First-principles data

[DFT-r2SCAN] ThRhGa (space group P-62m, no. 189), dilute Co impurity (remark: it replaces Rh; with a chemical potential of -1.51 eV for the replaced atom): solution enthalpy referenced to the pure solute element = -0.06 eV
[DFT-r2SCAN] ordered TiGe0.125Si0.875 (space group P-1, no. 2), dilute As impurity (remark: it replaces Ge; with a chemical potential of 0.0 eV for the replaced atom): solution enthalpy referenced to the pure solute element = -0.14 eV
[DFT-r2SCAN] Co3Ru (space group P-6m2, no. 187), dilute Al impurity (remark: it replaces Ru; with a chemical potential of 0.0 eV for the replaced atom): solution enthalpy referenced to the pure solute element = -1.30 eV
[DFT-r2SCAN] Rh (space group Fm-3m), dilute Hf solute (remark: it replaces Rh): solution enthalpy referenced to the pure solute element = -2.60 eV, solution energy referenced to the solute chemical potential at saturation = 0.52 eV, solute misfit volume = 5.6 Å³ per solute atom, strongest solute–vacancy binding energy among neighboring sites = -0.01 eV
[DFT-r2SCAN] LaRh3Si2 (space group Imma, no. 74), dilute Si-site B (B_Si) (remark: with a chemical potential of -2.19 eV for the replaced atom): solution enthalpy referenced to the pure solute element = -0.49 eV
[r2SCAN+rVV10] In3Te4 (space group R-3m), dilute Ba solute (remark: it replaces In; with a chemical potential of -0.52 eV for the replaced atom): solution enthalpy referenced to the pure solute element = -2.57 eV
[DFT-r2SCAN] NiGe2 (space group Cmce, no. 64), dilute In impurity (remark: it replaces Ge; with a chemical potential of 0.0 eV for the replaced atom): solution enthalpy referenced to the pure solute element = -0.16 eV
[DFT-r2SCAN] hexagonal close-packed Zr, dilute Hf impurity (remark: it replaces Zr): solution enthalpy referenced to the pure solute element = 0.00 eV, solution energy referenced to the solute chemical potential at saturation = 0.09 eV, solute misfit volume = -1.2 Å³ per solute atom, strongest solute–vacancy binding energy among neighboring sites = -0.04 eV
[DFT-r2SCAN] fcc Ir (space group Fm-3m), dilute Ca solute (remark: it replaces Ir): solution enthalpy referenced to the pure solute element = 0.66 eV, solution energy referenced to the solute chemical potential at saturation = 2.29 eV, solute misfit volume = 5.7 Å³ per solute atom, strongest solute–vacancy binding energy among neighboring sites = 0.18 eV
[DFT-r2SCAN] Zr2Fe3Si (space group P63/mmc, no. 194), dilute Y impurity (remark: it replaces Zr; with a chemical potential of -0.58 eV for the replaced atom): solution enthalpy referenced to the pure solute element = 0.36 eV
[DFT-r2SCAN] ZrRhSn (space group P-62c, no. 190), dilute Mn impurity (remark: it replaces Sn; with a chemical potential of -0.77 eV for the replaced atom): solution enthalpy referenced to the pure solute element = 0.26 eV
[DFT-r2SCAN] In (space group I4/mmm, no. 139), dilute Ag impurity (remark: it replaces In): solution enthalpy referenced to the pure solute element = 0.15 eV, solution energy referenced to the solute chemical potential at saturation = 0.35 eV, solute misfit volume = -12.0 Å³ per solute atom
[DFT-r2SCAN] MnCo2Ga4 (space group P4/mmm, no. 123), dilute Cu impurity (remark: it replaces Co; with a chemical potential of -0.31 eV for the replaced atom): solution enthalpy referenced to the pure solute element = -0.38 eV
[DFT-r2SCAN] ThCr2Si2-type SrCo2Si2, dilute Si-site B (B_Si) (remark: with a chemical potential of -1.01 eV for the replaced atom): solution enthalpy referenced to the pure solute element = -0.22 eV
[DFT-r2SCAN] SrCo2Ge2 (space group I4/mmm, no. 139), dilute As impurity (remark: it replaces Ge; with a chemical potential of -0.37 eV for the replaced atom): solution enthalpy referenced to the pure solute element = -1.06 eV
[DFT-r2SCAN] Ti7VN8 (space group Fm-3m), dilute Sr solute (remark: it replaces V; with a chemical potential of -1.68 eV for the replaced atom): solution enthalpy referenced to the pure solute element = 2.18 eV
[DFT-r2SCAN] ordered NiGe0.75Si0.25 (space group P21/m, no. 11), dilute Ga impurity (remark: it replaces Si; with a chemical potential of -0.53 eV for the replaced atom): solution enthalpy referenced to the pure solute element = -0.44 eV
[DFT-r2SCAN] NbAs (space group I41md, no. 109), dilute Ba impurity (remark: it replaces Nb; with a chemical potential of -1.35 eV for the replaced atom): solution enthalpy referenced to the pure solute element = 3.29 eV
[DFT-r2SCAN] MnP-type PdGe, dilute P impurity (remark: it replaces Ge; with a chemical potential of -0.11 eV for the replaced atom): solution enthalpy referenced to the pure solute element = 0.17 eV
[DFT-r2SCAN] Pd4S (space group P-421c, no. 114), dilute Pd-site Mg (Mg_Pd) (remark: with a chemical potential of -0.01 eV for the replaced atom): solution enthalpy referenced to the pure solute element = -1.59 eV
[DFT-r2SCAN] MnCoGe (space group P3m1, no. 156), dilute P impurity (remark: it replaces Ge; with a chemical potential of 0.0 eV for the replaced atom): solution enthalpy referenced to the pure solute element = -0.92 eV
[DFT-r2SCAN] Fe2MnAl (space group I4mm, no. 107), dilute Sn impurity (remark: it replaces Al; with a chemical potential of -0.63 eV for the replaced atom): solution enthalpy referenced to the pure solute element = 0.48 eV
[DFT-r2SCAN] hcp Hf (space group P63/mmc, no. 194), dilute Co impurity (remark: it replaces Hf): solution enthalpy referenced to the pure solute element = 1.20 eV, solution energy referenced to the solute chemical potential at saturation = 2.02 eV, solute misfit volume = -11.3 Å³ per solute atom, impurity magnetic moment = 1.9 μ_B
[DFT-r2SCAN] Ti (space group P6/mmm, no. 191), dilute Sb impurity (remark: it replaces Ti): solution enthalpy referenced to the pure solute element = -1.22 eV, solution energy referenced to the solute chemical potential at saturation = 0.55 eV, solute misfit volume = 2.4 Å³ per solute atom